Computed values

With ωB97M-V/SMD//B3LYP-D4, we obtain for Si-O bond breaking by OH⁻(aq) in SiO$_{2}$ modeled as a Si(OSiH$_{3}$)$_{2}$F-OSiH$_{3}$ cluster (with 3 extra explicit water molecules and 1 M etchant, via an associative route) (remark: this method missed its lab check) a ΔG of the reactant complex vs. separated reactants (25 °C) of 31.2 kJ/mol, a Gibbs free energy of the intermediate (adduct) relative to the separated reactants at 25 °C of -29.6 kJ/mol, a Gibbs free energy of TS2 (Si–O bond cleavage) relative to the separated reactants at 25 °C of 20.7 kJ/mol and a ΔG of the product complex vs. separated reactants (25 °C) of -19.6 kJ/mol.
Calculations on Si–O bond cleavage in SiF$_{3}$-OAs(OH)$_{2}$ (a cluster model of As-doped oxide) by OH⁻ in aqueous solution (with 3 extra explicit water molecules and 1 M etchant, via an associative route) with PBE0-D3(BJ)/SMD//B3LYP-D4 (remark: this method missed its lab check) yield a ΔG of the reactant complex vs. separated reactants (25 °C) of -19.5 kJ/mol, a ΔG‡(TS1) vs. separated reactants (Si–O formation + H transfer, 25 °C) of 0.9 kJ/mol, a relative free energy ΔG of the adduct IM1 at 25 °C (separated reactants taken as zero) of -69.2 kJ/mol, a relative free energy of TS2 at 25 °C (Si-O bond formation, separated reactants taken as zero) of -30.1 kJ/mol, a relative Gibbs energy of the adduct INT2 (25 °C, separated reactants as zero) of -36.5 kJ/mol and a Gibbs free energy of TS3 (3 H transfers) relative to the separated reactants at 25 °C of -10.2 kJ/mol.
Calculations on the aqueous cleavage of the Si-Si bond of SiH2(OH)-SiH2CH3 (a cluster model of carbon-doped silicon) by HF (with 3 extra explicit water molecules and 1 M etchant, via an associative route) with DLPNO-CCSD(T)/CBS//B3LYP-D4 plus ωB97M-V/SMD solvation (remark: this method missed its lab check) yield a ΔG of the reactant complex vs. separated reactants (25 °C) of 24.3 kJ/mol, a Gibbs free energy of the intermediate (adduct) relative to the separated reactants at 25 °C of 76.9 kJ/mol, a G$_{rel}$(TS2) for Si-Si scission and H transfer (T = 25 °C, isolated reactants = 0) of 114.9 kJ/mol and a ΔG of the product complex vs. separated reactants (25 °C) of -102.3 kJ/mol.
Calculations on Si-H bond oxidation by HOCl in aqueous solution (Si cluster model SiH(SiH$_{3}$)$_{2}$-H) (3 additional explicit water molecules, 1 M etchant, single-step oxidation) with r2SCAN-D4/SMD//B3LYP-D4 (remark: this method missed its lab check) yield a ΔG of the reactant complex vs. separated reactants (25 °C) of 30.1 kJ/mol, a Gibbs energy of the transition state relative to the separated reactants (Si-O forms, H-O forms, Si-H breaks, O-Cl breaks and 2 H transfers, 25 °C) of 85.7 kJ/mol and a ΔG of the product complex vs. separated reactants (25 °C) of -323.1 kJ/mol.
With r2SCAN-D4/SMD//B3LYP-D4, we obtain for Si-O bond breaking by HF$_{2}$⁻(aq) in SiO$_{2}$ modeled as a Si(OH)$_{3}$-OSi(OH)F$_{2}$ cluster (with 3 extra explicit water molecules and 1 M etchant, via an associative route) (remark: this method missed its lab check) a ΔG of the reactant complex vs. separated reactants (25 °C) of -19.2 kJ/mol, a ΔG$_{TS1}$ relative to the sum of the isolated reactants (Si–F bond making, T = 25 °C) of 15.7 kJ/mol, a Gibbs free energy of the intermediate (adduct) relative to the separated reactants at 25 °C of -4.6 kJ/mol, a ΔG‡ of the second TS (Si–O scission with H transfer, 25 °C) measured from the separated reactants of 19.0 kJ/mol and a ΔG of the product complex vs. separated reactants (25 °C) of -28.4 kJ/mol.
Calculations on Si–C bond scission in SiF$_{3}$-CH$_{3}$, a molecular model of low-k organosilicate glass, via acidic hydrolysis with H$_{3}$O⁺ in water (with 2 extra explicit water molecules and 1 M etchant, via an associative route) with r2SCAN-D4/SMD//B3LYP-D4 (remark: this method missed its lab check; probably too high, as the hydronium must stay beside the bond) yield a ΔG of the reactant complex vs. separated reactants (25 °C) of 35.3 kJ/mol, a Gibbs free energy of the intermediate (adduct) relative to the separated reactants at 25 °C of 68.1 kJ/mol, a Gibbs energy of the second transition state relative to the separated reactants (Si-O forms, Si-C breaks and 2 H transfers, 25 °C) of 167.8 kJ/mol and a ΔG of the product complex vs. separated reactants (25 °C) of -26.2 kJ/mol.
Calculations on the aqueous cleavage of the Ge-O bond of Ge(OH)3-OSiH3 (a cluster model of SiGe's oxide) by NH3 (3 further explicit waters, etchant at 1 mol/L, associative path) with PBE0-D3(BJ)/SMD//B3LYP-D4 (remark: this method missed its lab check) yield a ΔG of the reactant complex vs. separated reactants (25 °C) of 21.7 kJ/mol, a ΔG$_{TS1}$ relative to the sum of the isolated reactants (Ge–N bond making, T = 25 °C) of 39.8 kJ/mol, a relative free energy ΔG of the adduct IM1 at 25 °C (separated reactants taken as zero) of 12.3 kJ/mol, a relative free energy of TS2 at 25 °C (Ge-O bond formation, separated reactants taken as zero) of 38.4 kJ/mol, a relative Gibbs energy of the adduct INT2 (25 °C, separated reactants as zero) of 37.1 kJ/mol and a Gibbs free energy of TS3 (2 H transfers) relative to the separated reactants at 25 °C of 67.0 kJ/mol.
With ωB97M-V/C-PCM//B3LYP-D4, we obtain for silicon–carbon bond cleavage by HF under aqueous conditions for SiC or SiCO modeled as the cluster Si(OH)$_{3}$-CH$_{2}$SiH$_{3}$ (1 further explicit water, etchant at 1 mol/L, dissociative path) (remark: this method missed its lab check) a ΔG of the reactant complex vs. separated reactants (25 °C) of 21.8 kJ/mol, a Gibbs energy of the first transition state relative to the separated reactants (Si-C breaks and 2 H transfers, 25 °C) of 167.0 kJ/mol, an intermediate-state free energy ΔG measured from the separate reactants at 25 °C (bond ruptured, nothing bound in its place) of 127.1 kJ/mol, a TS2 free energy at 25 °C referenced to infinitely separated reactants (Si-F bond forming, 2 H transfers) of 153.5 kJ/mol and a ΔG of the product complex vs. separated reactants (25 °C) of -80.4 kJ/mol.
Calculations on the oxidative attack of aqueous H$_{2}$SO$_{5}$ on the Si–C bond of the Si(OH)$_{3}$-CH$_{3}$ cluster used to model a low-κ organosilicate (1 mol dm⁻³ preassociated etchant, 3 further water molecules treated explicitly, oxidation in more than one elementary step) with r2SCAN-D4/SMD//B3LYP-D4 (remark: this method missed its lab check) yield a ΔG of the reactant complex vs. separated reactants (25 °C) of 6.8 kJ/mol, a ΔG$_{TS1}$ vs. isolated reactants (Si–O bond making plus 2 H transfers, T = 25 °C) of 65.4 kJ/mol, a Gibbs free energy of the intermediate (adduct) relative to the separated reactants at 25 °C of 52.9 kJ/mol, a Gibbs energy of the second transition state relative to the separated reactants (C-O forms, Si-C breaks, O-O breaks and 2 H transfers, 25 °C) of 101.8 kJ/mol and a ΔG of the product complex vs. separated reactants (25 °C) of -326.6 kJ/mol.
With ωB97M-V/SMD//B3LYP-D4, we obtain for the reaction of the silicon oxynitride model cluster Si(OSiH$_{3}$)$_{3}$-NHSiH$_{3}$ with HF and H$_{3}$O⁺ in water to break the Si–N bond (3 additional explicit water molecules, 1 M preassociated etchant, associative pathway) (remark: this method missed its lab check) a ΔG of the reactant complex vs. separated reactants (25 °C) of 23.4 kJ/mol, a ΔG$_{TS1}$ vs. isolated reactants (Si–F bond making plus 2 H transfers, T = 25 °C) of 34.5 kJ/mol, a Gibbs free energy of the intermediate (adduct) relative to the separated reactants at 25 °C of -9.3 kJ/mol, a Gibbs free energy of TS2 (Si–N bond cleavage) relative to the separated reactants at 25 °C of 3.7 kJ/mol and a ΔG of the product complex vs. separated reactants (25 °C) of -43.6 kJ/mol.
With LC-ωPBE-D3(BJ)/SMD//B3LYP-D4, we obtain for the aqueous cleavage of the Nb-N bond of NbO(OH)2-NHNbO(OH)2 (a cluster model of the oxidised surface of a nitride of Nb) by HF with H3O⁺ (3 further explicit waters, etchant at 1 mol/L, its parts already together, a path on which the metal first binds the new group) (remark: this method missed its lab check; includes the metal's uptake of water; the metal may hold too few waters; forms with a further bridge, which can be much lower, were left out) a ΔG of the reactant complex vs. separated reactants (25 °C) of -75.6 kJ/mol, a ΔG‡(TS1) vs. separated reactants (Nb–F formation + H transfer, 25 °C) of -64.9 kJ/mol, a relative Gibbs energy ΔG of the intermediate (bond uncleaved, incoming non-water group bound to the metal, 25 °C, separated reactants as zero) of -124.2 kJ/mol, a Gibbs free energy of TS2 (Nb–N bond cleavage) relative to the separated reactants at 25 °C of -79.4 kJ/mol and a ΔG of the product complex vs. separated reactants (25 °C) of -182.0 kJ/mol.
Calculations on the aqueous cleavage of the Si-H bond of SiH(SiH3)2-H (a cluster model of silicon) by OH⁻ (2 further explicit waters, etchant at 1 mol/L, associative path) with DLPNO-CCSD(T)/CBS//B3LYP-D4 plus ωB97M-V/SMD solvation (remark: this method missed its lab check) yield a ΔG of the reactant complex vs. separated reactants (25 °C) of 32.7 kJ/mol, a ΔG$_{TS1}$ relative to the sum of the isolated reactants (Si–O bond making, T = 25 °C) of 42.3 kJ/mol, a relative free energy ΔG of the adduct IM1 at 25 °C (separated reactants taken as zero) of 27.2 kJ/mol, a G$_{rel}$ of intermediate 2 after bond scission and attachment of a new group to the center (25 °C, reference: separated reactants) of 54.4 kJ/mol and a ΔG of the product complex vs. separated reactants (25 °C) of -63.0 kJ/mol.
Calculations on B–O bond cleavage in B(OH)$_{2}$-OB(OH)$_{2}$ (a cluster model of B$_{2}$O$_{3}$) by F⁻ in aqueous solution (with 3 extra explicit water molecules and 1 M etchant, via an associative route) with DLPNO-CCSD(T)/CBS//B3LYP-D4 plus ωB97M-V/SMD solvation (remark: this method missed its lab check) yield a ΔG of the reactant complex vs. separated reactants (25 °C) of 15.6 kJ/mol, a ΔG$_{TS1}$ relative to the sum of the isolated reactants (B–F bond making, T = 25 °C) of 35.2 kJ/mol, a Gibbs free energy of the intermediate (adduct) relative to the separated reactants at 25 °C of 5.5 kJ/mol, a Gibbs free energy of TS2 (B–O bond cleavage) relative to the separated reactants at 25 °C of 70.1 kJ/mol and a ΔG of the product complex vs. separated reactants (25 °C) of 6.1 kJ/mol.
With r2SCAN-D4/SMD//B3LYP-D4, we obtain for Si–Si bond cleavage in the silicon cluster model Si(SiH$_{3}$)$_{2}$(OH)-SiH$_{3}$ by OH⁻ in the presence of N(CH$_{3}$)$_{4}$⁺ in aqueous solution (3 additional explicit water molecules, 1 M preassociated etchant, associative pathway) (remark: this method missed its lab check) a ΔG of the reactant complex vs. separated reactants (25 °C) of -25.7 kJ/mol, a ΔG$_{TS1}$ relative to the sum of the isolated reactants (Si–O bond making, T = 25 °C) of 28.5 kJ/mol, a relative free energy ΔG of the adduct IM1 at 25 °C (separated reactants taken as zero) of 5.1 kJ/mol, a Gibbs free energy ΔG at 25 °C of the second transition state, in which the Si–Si bond breaks, referenced to infinitely separated reactants of 24.1 kJ/mol, a G$_{rel}$ of intermediate 2 after bond scission and attachment of a new group to the center (25 °C, reference: separated reactants) of -4.2 kJ/mol and a G(TS3, H transfer) − G(isolated reactants) at 25 °C of -11.6 kJ/mol.
With DLPNO-CCSD(T)/CBS//B3LYP-D4 plus ωB97M-V/SMD solvation, we obtain for the aqueous cleavage of the Si-C bond of Si(OH)3-CH3 (a cluster model of a low-k organosilicate) by two HF (3 further explicit waters, etchant at 1 mol/L, its parts already together, associative path) (remark: this method missed its lab check) a ΔG of the reactant complex vs. separated reactants (25 °C) of 26.6 kJ/mol, a ΔG$_{TS1}$ relative to the sum of the isolated reactants (Si–F bond making, T = 25 °C) of 75.5 kJ/mol, a Gibbs free energy of the intermediate (adduct) relative to the separated reactants at 25 °C of 64.9 kJ/mol, a Gibbs energy at 25 °C of the second activated complex (Si–C bond scission and 2 hydrogen transfers) taking the separated reactants as zero of 179.5 kJ/mol and a ΔG of the product complex vs. separated reactants (25 °C) of -91.0 kJ/mol.
Calculations on the aqueous oxidation of the Si-H bond of SiH2(SiH3)-H (a cluster model of silicon) by HO2⁻ (3 further explicit waters, etchant at 1 mol/L, multistep oxidation) with PBE0-D3(BJ)/SMD//B3LYP-D4 (remark: this method missed its lab check) yield a ΔG of the reactant complex vs. separated reactants (25 °C) of 28.2 kJ/mol, a ΔG$_{TS1}$ relative to the sum of the isolated reactants (Si–O bond making, T = 25 °C) of 32.0 kJ/mol, a Gibbs free energy of the intermediate (adduct) relative to the separated reactants at 25 °C of 23.3 kJ/mol, a Gibbs free energy of TS2 (H–O formation, Si–H and O–O cleavage, H transfer) relative to the separated reactants at 25 °C of 68.7 kJ/mol and a ΔG of the product complex vs. separated reactants (25 °C) of -412.7 kJ/mol.
Calculations on the Si-N bond-breaking reaction in wet etching of silicon nitride by aqueous F⁻ (cluster model Si(NH$_{2}$)$_{2}$F-NHSiH$_{3}$) (with 2 extra explicit water molecules and 1 M etchant, via an associative route) with LC-ωPBE-D3(BJ)/SMD//B3LYP-D4 (remark: this method missed its lab check) yield a ΔG of the reactant complex vs. separated reactants (25 °C) of 28.1 kJ/mol, a ΔG‡(TS1) vs. separated reactants (Si–O formation + H transfer, 25 °C) of 77.4 kJ/mol, a relative free energy ΔG of the adduct IM1 at 25 °C (separated reactants taken as zero) of 40.2 kJ/mol, a Gibbs free energy change from the isolated reactants to the second transition state (involving 2 H transfers) at 25 °C of 47.8 kJ/mol, a relative Gibbs energy of the adduct INT2 (25 °C, separated reactants as zero) of -7.0 kJ/mol and a ΔG(TS3, Si–F formation) vs. separated reactants at 25 °C of 60.1 kJ/mol.
Calculations on the Si–O bond-breaking step in the wet etching of SiO$_{2}$ (modeled by the Si(OH)F$_{2}$-OSiH$_{3}$ cluster) by aqueous HO$_{2}$⁻ with retention of the etchant's O–O bond (with 3 extra explicit water molecules and 1 M etchant, via an associative route) with r2SCAN-D4/SMD//B3LYP-D4 (remark: this method missed its lab check) yield a ΔG of the reactant complex vs. separated reactants (25 °C) of -38.5 kJ/mol, a ΔG$_{TS1}$ relative to the sum of the isolated reactants (Si–O bond making, T = 25 °C) of 4.4 kJ/mol, a relative free energy ΔG of the adduct IM1 at 25 °C (separated reactants taken as zero) of -37.7 kJ/mol, a relative free energy of TS2 at 25 °C (Si-O bond formation, separated reactants taken as zero) of -5.3 kJ/mol, a relative Gibbs energy of the adduct INT2 (25 °C, separated reactants as zero) of -8.5 kJ/mol and a Gibbs free energy of TS3 (2 H transfers) relative to the separated reactants at 25 °C of 22.0 kJ/mol.
With PBE0-D3(BJ)/SMD//B3LYP-D4, we obtain for the aqueous cleavage of the Si-O bond of Si(OSiH3)2(SiH3)-OSiH3 (a cluster model of silicon's native oxide) by F⁻ (with 3 extra explicit water molecules and 1 M etchant, via an associative route) (remark: this method missed its lab check) a ΔG of the reactant complex vs. separated reactants (25 °C) of 43.4 kJ/mol, a Gibbs free energy of the intermediate (adduct) relative to the separated reactants at 25 °C of 38.0 kJ/mol, a Gibbs free energy of TS2 (Si–O bond cleavage) relative to the separated reactants at 25 °C of 74.8 kJ/mol and a ΔG of the product complex vs. separated reactants (25 °C) of 45.8 kJ/mol.
Calculations on the aqueous cleavage of the Si-H bond of Si(SiH3)(OH)2-H (a cluster model of silicon) by HF2⁻ (3 further explicit waters, etchant at 1 mol/L, associative path) with LC-ωPBE-D3(BJ)/SMD//B3LYP-D4 (remark: this method missed its lab check) yield a ΔG of the reactant complex vs. separated reactants (25 °C) of 11.0 kJ/mol, a ΔG$_{TS1}$ relative to the sum of the isolated reactants (Si–F bond making, T = 25 °C) of 53.4 kJ/mol, a Gibbs free energy of the intermediate (adduct) relative to the separated reactants at 25 °C of 30.4 kJ/mol, a G(TS2) − G(separated reactants) for the Si–H bond-breaking and H-transfer step at 25 °C of 55.7 kJ/mol and a ΔG of the product complex vs. separated reactants (25 °C) of -78.1 kJ/mol.
Calculations on the Si–C bond-breaking reaction of Si(CH$_{2}$SiH$_{3}$)$_{2}$(OH)-CH$_{2}$SiH$_{3}$ (a cluster modeling SiC or SiCO) with HF$_{2}$⁻ in water (with 3 extra explicit water molecules and 1 M etchant, via an associative route) with PBE0-D3(BJ)/SMD//B3LYP-D4 (remark: this method missed its lab check) yield a ΔG of the reactant complex vs. separated reactants (25 °C) of 18.5 kJ/mol, a ΔG$_{TS1}$ relative to the sum of the isolated reactants (Si–F bond making, T = 25 °C) of 86.0 kJ/mol, a Gibbs free energy of the intermediate (adduct) relative to the separated reactants at 25 °C of 69.9 kJ/mol, a free energy of the second transition state (Si–C bond breaking and hydrogen transfer) relative to the isolated reactants at 25 °C of 156.8 kJ/mol and a ΔG of the product complex vs. separated reactants (25 °C) of -65.4 kJ/mol.
With ωB97M-V/C-PCM//B3LYP-D4, we obtain for Zr–O bond cleavage by H$_{3}$PO$_{4}$ in the zirconium silicate cluster model Zr(OH)$_{3}$-OSi(OH)$_{3}$ in aqueous solution (3 additional explicit waters, etchant concentration 1 mol/L, via initial coordination of the entering group to the metal) (remark: this method missed its lab check; includes the metal's uptake of water; the metal may hold too few waters; forms with a further bridge, which can be much lower, were left out) a ΔG of the reactant complex vs. separated reactants (25 °C) of -82.9 kJ/mol, a ΔG$_{TS1}$ relative to the sum of the isolated reactants (Zr–O bond making, T = 25 °C) of -26.5 kJ/mol, a ΔG(INT1) at 25 °C relative to separated reactants (scissile bond intact, incoming non-water ligand coordinated to the metal) of -93.9 kJ/mol, a ΔG of the second intermediate vs. separated reactants (bond intact, new ligand other than H2O on the metal, 25 °C) of -59.4 kJ/mol, a Gibbs free energy change from the isolated reactants to transition state 3 (zirconium–oxygen bond scission) at 25 °C of -53.6 kJ/mol and a ΔG of the product complex vs. separated reactants (25 °C) of -62.1 kJ/mol.
Calculations on the aqueous cleavage of the Si-O bond of Si(OPO(OH)2)(OSiH3)2-OSiH3 (a cluster model of SiO2) by HF (with 3 extra explicit water molecules and 1 M etchant, via an associative route) with LC-ωPBE-D3(BJ)/SMD//B3LYP-D4 (remark: this method missed its lab check) yield a ΔG of the reactant complex vs. separated reactants (25 °C) of -4.7 kJ/mol, a ΔG‡(TS1) vs. separated reactants (Si–F formation + H transfer, 25 °C) of 34.6 kJ/mol, a relative free energy ΔG of the adduct IM1 at 25 °C (separated reactants taken as zero) of 9.3 kJ/mol, a Gibbs free energy of the second transition state (H transfer) relative to the separated reactants at 25 °C of 20.9 kJ/mol, a relative Gibbs energy of the adduct INT2 (25 °C, separated reactants as zero) of 21.5 kJ/mol and a Gibbs free energy change from the isolated reactants to transition state 3 (silicon–oxygen bond scission) at 25 °C of 28.5 kJ/mol.
With PBE0-D3(BJ)/SMD//B3LYP-D4, we obtain for the aqueous cleavage of the W-O bond of WO2(OH)-OWO2OH (a cluster model of WO3) by H2O2 (keeping its O-O bond) (3 further explicit waters, etchant at 1 mol/L, a path on which the metal first binds the new group) (remark: this method missed its lab check; includes the metal's uptake of water; the metal may hold too few waters; forms with a further bridge, which can be much lower, were left out) a ΔG of the reactant complex vs. separated reactants (25 °C) of -27.0 kJ/mol, a ΔG$_{TS1}$ relative to the sum of the isolated reactants (W–O bond making, T = 25 °C) of -2.7 kJ/mol, a ΔG(INT1) at 25 °C relative to separated reactants (scissile bond intact, incoming non-water ligand coordinated to the metal) of -17.9 kJ/mol, a Gibbs free energy of the second transition state (H transfer) relative to the separated reactants at 25 °C of 19.6 kJ/mol, a ΔG of the second intermediate vs. separated reactants (bond intact, new ligand other than H2O on the metal, 25 °C) of 10.9 kJ/mol and a Gibbs free energy change from the isolated reactants to transition state 3 (tungsten–oxygen bond scission) at 25 °C of 24.6 kJ/mol.